DFT results

formula; symmetry; functional; result
monoclinic BaMo₂(P₂O₇)₂; No. 15; r²SCAN+U; "electron m* at 5° relative to the a axis 3.3 m_e; electron effective mass at 5° from c* 3.8 m_e; electron mass parallel to the b-axis 4.6 m_e"
rhombohedral Rb₃PaU₃Te₈; No. 166; r²SCAN+rVV10; "electron eff. mass (ab plane) 3.0 m_e; me* along c 12 m_e"
triclinic C₈H₇Br₃N₂O₃; No. 2; r²SCAN+rVV10; "electron m* at 10° relative to the a axis 2.2 m_e; electron effective mass me* at 10° from c 4.6 m_e; electron effective mass at 4° from the normal to the ac plane 22 m_e"
tetragonal CuMg₃₀CrO₃₂; No. 123; r²SCAN+U; electron eff. mass (ab plane) 29 m_e
tetragonal CuHg₂AlS₄; No. 82; DFT (r2SCAN); "electron eff. mass (ab plane) 0.12 m_e; me* along c 0.15 m_e"
monoclinic Ba₂Zn₂As₃; No. 12; r²SCAN+rVV10; "electron mass parallel to the b-axis 0.23 m_e; electron effective mass at 6° from c* 0.51 m_e; electron m* at 6° relative to the a axis 1.3 m_e"
orthorhombic BaSrBiNbO₆; No. 16; DFT (r2SCAN); "me* along c 0.79 m_e; electron mass parallel to the b-axis 1.2 m_e; electron mass parallel to the a-axis 1.7 m_e"
monoclinic Y₂Te₃ (diyttrium tritelluride); No. 12; r²SCAN+rVV10; "effective mass mn* for electrons 2° away from [101] 0.29 m_e; electron mass parallel to the b-axis 0.30 m_e; effective mass mn* for electrons 3° away from [101̄] 0.53 m_e"
trigonal NaEuGdH₆; No. 143; DFT (r2SCAN); "electron eff. mass (ab plane) 1.3 m_e; me* along c 0.59 m_e"
orthorhombic C₄H₄N₄O₂; No. 56; r²SCAN+rVV10; "electron mass parallel to the a-axis 2.7 m_e; electron mass parallel to the b-axis 4.0 m_e"
rhombohedral Tl₄Nd₃TmS₈; No. 166; r²SCAN+rVV10; "electron eff. mass (ab plane) 0.63 m_e; me* along c 8.3 m_e"
orthorhombic Ba₂MgAsP; No. 36; r²SCAN+rVV10; "electron mass parallel to the a-axis 0.26 m_e; me* along c 0.72 m_e; electron mass parallel to the b-axis 0.94 m_e"